{"formula": "tetragonal (P42/nmc) Hf0.5Zr0.5O2 with Al on 6.25% of the cation sites and compensating vacancies on 1.56% of the O sites", "case": "clamped to the polar phase's (001) plane at -1% biaxial strain, in its own lowest orientation, one quasi-random Hf15Zr15Al2O63 cell", "xc": "DFT (r2SCAN)", "remark": "not checked against measurements", "shortest edge of the pseudocubic cell [Å]": 4.980, "middle edge of the pseudocubic cell [Å]": 5.100, "longest edge of the pseudocubic cell [Å]": 5.208}
{"formula": "bare RuAl(110) surface", "case": "surface Ru atom (bonded to 6 Al and 4 Ru, and to Si and I of the adsorbate; 0.2 Å above the adsorbate-free surface's top heavy atom) beside reacted SiH2I2 (split into SiH (on Ru), H (on Ru), I (on Ru) and I (on Al and Ru)), coverage 1.00 per nm²", "xc": "r²SCAN on r²SCAN+rVV10 geometries", "remark": "other products may be lower", "Bader charge of Ru (ground state) [e]": -1.75, "Bader charge of Ru (with the core hole, counting its charge) [e]": -1.59}
{"formula": "H-covered Si(110) surface, apart from the reacting sites", "case": "reaction SiH3CH3(g) → SiH2CH3* + H* (dissociative adsorption; SiH2CH3 goes to the Ge atom and H to the Si atom) at two bonded surface atoms (bare Si and bare Ge), 1.25 nm² cell", "xc": "r²SCAN+rVV10", "zero-point correction to the activation barrier (from the adsorbed state) [eV]": -0.02, "zero-point correction to the transition-state energy (relative to the separated reactants) [eV]": 0.02, "zero-point correction to the adsorption energy before reaction [eV]": 0.04, "zero-point correction to the reaction energy (from the separated reactants to the product) [eV]": 0.06}
{"formula": "amorphous In-Ga-Zn-O (In:Ga:Zn = 2:1:1)", "case": "Ga atom (bonded to 4 O at 1.82 to 1.88 Å), defect-free, quenched sample 4", "xc": "HSE06 on r²SCAN geometries", "remark": "such values missed their lab check; a learned potential made the glass", "quadrupole coupling C_Q of ⁷¹Ga [MHz]": 6.1}